DFT results

r²SCAN+rVV10 run on bare Ru(0001), reaction HfCp(NMe2)3 → Hf(C5H5)(NMe2)2* + NMe2* (HfCp(NMe2)3 = (cyclopentadienyl)tris(dimethylamido)hafnium) at a full inhibitor layer of butanal (bound by butanal → C4H7O* + ½ H2; 3.8 per nm²), 1.57 nm² cell (remark: not checked against measurements) finished: reaction energy (from the separated reactants to the adsorbed products) = 0.98 eV
optB88-vdW//rev-vdW-DF2 run on *MoOI₄ → *MoI₄ + *O over Mo(321) (remark: this method puts whole depositions too far uphill) finished: reaction energy (each species adsorbed separately) = -0.30 eV
RPBE//rev-vdW-DF2 run on *CH₃C(CH₃)O → *CH₃C(CH₂)O + *H over Cu(111) (remark: not checked against measurements) finished: reaction energy (each species adsorbed separately) = 0.84 eV
ωB97M-V//r²SCAN+rVV10 run on amorphous SiO₂ surface bearing 4.1 OH groups per nm², reaction O-[C5H13O2Si]* + HfCp2Me2 → O-Hf(C5H5)2Me* + [C5H13O2Si]Me (HfCp2Me2 = bis(cyclopentadienyl)dimethylhafnium) at a full inhibitor layer of trimethoxy(propyl)silane (bound by Si(nPr)(OMe)3 + H* → SiC5H13O2* + CH4O; 2.8 per nm²), less one molecule per cell,, A = 1.45 nm² per cell (remark: not checked against measurements; one patch of a glass that a learned potential made; the slab has a lower form) finished: reaction energy (from the separated reactants to the adsorbed products) = -0.66 eV, reaction energy (from the separated reactants to the separated products) = -0.40 eV